Calculated properties

Crystal & Space group & Method & Electron effective mass [mₑ] \\
\hline
rhombohedral Al2GaLuO6 & R3m, #160 & AM05 & 0.37 \\